Computed values

r²SCAN gives WC-type RuB a magnetic moment of 0.00 Bohr magnetons per atom.

PBE predicts that AgCu3SiS4 (space group P-43m) has a magnetic moment of 0.00 Bohr magnetons per atom.

r2SCAN+rVV10 gives Li(NH3)Br (space group Pmn21) a magnetic moment of 0.00 Bohr magnetons per atom.

r²SCAN gives KCu2As4 (space group No. 139) a magnetic moment of 0.00 Bohr magnetons per atom.

r2SCAN+U predicts that Mn2(CO3)(SO3) (space group R3) has a magnetic moment of 0.00 Bohr magnetons per atom.

r2SCAN+rVV10 gives GdMg3 (space group No. 225) a magnetic moment of 0.00 Bohr magnetons per atom.

r2SCAN+rVV10 gives Br2O5 (space group P21/c) a magnetic moment of 0.00 Bohr magnetons per atom.

r²SCAN predicts that Ta4V2Ni3Si3 (space group No. 38) (remark: the magnetic order is undecided) has a magnetic moment of 0.00 Bohr magnetons per atom.

r2SCAN+D4 predicts that WOCl4 (space group No. 79) has a magnetic moment of 0.00 Bohr magnetons per atom.

Experimentally, NdFe4P12 (Im-3) has a saturation moment per atom of 0.101 μB (filled skutterudite, single crystal, 1.4 K, at 5 T, magnetization). PBE predicts that filled skutterudite NdFe4P12 (remark: 4f moments left out) has a magnetic moment of 0.00 Bohr magnetons per atom.

r2SCAN+rVV10 predicts that K2Hg3Ge2S8 (space group No. 5) has a magnetic moment of 0.00 Bohr magnetons per atom.

r²SCAN predicts that fluorite CaF2 has a magnetic moment of 0.00 Bohr magnetons per atom.

r²SCAN gives YFePt2 (space group No. 194) a magnetic moment of 0.87 Bohr magnetons per atom.

PBE predicts that ReOs (space group No. 62) has a magnetic moment of 0.00 Bohr magnetons per atom.

HSE06 predicts that antifluorite Na2Se (space group Fm-3m) has a magnetic moment of 0.00 Bohr magnetons per atom.

r²SCAN gives EuO(OH) (space group Pmn21) a magnetic moment of 1.50 Bohr magnetons per atom.

r²SCAN predicts that La4Mg4Pb5 (space group I4/mmm) has a magnetic moment of 0.00 Bohr magnetons per atom.

r²SCAN gives Fe3TiTe4 (space group P-43m) a magnetic moment of 0.00 Bohr magnetons per atom.

r2SCAN+rVV10 predicts that Cs2PaF7 (space group No. 67) has a magnetic moment of 0.00 Bohr magnetons per atom.

r²SCAN gives EuBe2P2 (space group No. 164) a magnetic moment of 1.40 Bohr magnetons per atom.

r²SCAN gives Li8AlSn (space group No. 166) a magnetic moment of 0.00 Bohr magnetons per atom.

r²SCAN gives C49 HfSi2 (space group Cmcm) a magnetic moment of 0.00 Bohr magnetons per atom.

r²SCAN gives Fe3B2 (space group No. 71) a magnetic moment of 1.38 Bohr magnetons per atom.

r²SCAN predicts that Fe2In2Cr7S16 (space group No. 160) has a magnetic moment of 0.74 Bohr magnetons per atom.

r2SCAN+rVV10 predicts that Ba2PtAuBi6 (space group No. 225) has a magnetic moment of 0.00 Bohr magnetons per atom.

r2SCAN+rVV10 gives Mn2CrGe2N5 (space group P21) a magnetic moment of 0.00 Bohr magnetons per atom.

r2SCAN+rVV10 predicts that BaMnZnAs2 (space group P4/nmm) has a magnetic moment of 0.00 Bohr magnetons per atom.

r2SCAN+rVV10 predicts that MoBr2F (space group No. 59) has a magnetic moment of 0.50 Bohr magnetons per atom.

r²SCAN predicts that SmSF (space group P4/nmm) (remark: 4f moments left out) has a magnetic moment of 0.00 Bohr magnetons per atom.

r²SCAN gives KNaBe2F6 (space group No. 4) a magnetic moment of 0.00 Bohr magnetons per atom.

r²SCAN predicts that LiFeVO4 (space group No. 63) has a magnetic moment of 0.00 Bohr magnetons per atom.

r²SCAN gives PbF4 (space group No. 139) a magnetic moment of 0.00 Bohr magnetons per atom.